Calculated properties

W(OH) adsorbed on the Si-terminated (112) surface of tetragonal WSi2 | rev-vdW-DF2 | smallest bond length between W of the adsorbate and Si of the surface 2.50 Å | shortest bond from adsorbate W to surface W 3.24 Å | length of the W–O bond in the adsorbed state 1.88 Å | length of the O–H bond in the adsorbed state 0.97 Å